First-principles data

We ran DFT-PBEsol on the band of the bend of OH bonded to two Al (the 3rd highest in wavenumber of 6 such; one mode per cell) on amorphous Al2O3 with 7.2 OH per nm² (1.1 nm² cell) (remark: not checked against measurements; one small patch, and a learned potential made the glass; rough, from few k-points) and found that its infrared intensity per cell, sum of the two in-plane polarizations is 680 km/mol.